First-principles data

At the r²SCAN+rVV10 level, the reaction AcOH* → AcOH at a full inhibitor layer of acetic acid (bound by AcOH + OH* → C2H3O2* + H2O; 3.9 per nm²) on amorphous Ta2O5 surface bearing 4.7 OH groups per nm² (slab cell with a surface area of 1.27 nm²) (remark: an unconfirmed saddle; one patch of a glass that a learned potential made; the saddle may be that of another motion; the slab has a lower form) shows a Bader charge of the reacting Ta atom at the transition state of 3.00 e and a Bader charge of the reacting O atom at the transition state of -1.25 e.
According to r²SCAN+rVV10, the reaction O-TaCl4* + SiH4 → O-TaHCl3* + SiH3Cl (ligand swap with a co-reactant; following O-H* + TaCl5 → O-TaCl4* + HCl; the grafted Ta is bonded to one O and one OH of the surface) on α-cristobalite SiO2(101) surface with a single-silanol density of 4.9 nm⁻² (lateral cell area of 1.63 nm²) has a Bader charge of the reacting Ta atom at the transition state of 2.67 e, a Bader charge of the reacting Cl atom at the transition state of -0.67 e, a Bader charge of the reacting Si atom at the transition state of 2.78 e and a Bader charge of the reacting H atom at the transition state of -0.60 e.